Simulation summary

crystal, symmetry, system, functional, surface energy [J/m²]
β-iron monoboride, Pnma, "(001) surface plane, film 6.0 angstroms in thickness", PET-OMat-S (machine-learned potential), 2.82